First-principles data

* MnRu5Al6 [Cmmm], 99Ru Mössbauer spectrum: r2SCAN meta-GGA mean isomer shift against Ru metal -0.40 mm/s
* LaMg2Ga6 [Immm, No. 71]: r2SCAN meta-GGA reflectance (450 nm) 60 %, reflectance (550 nm) 63 %, reflectance (633 nm) 62 %, reflectance (650 nm) 62 %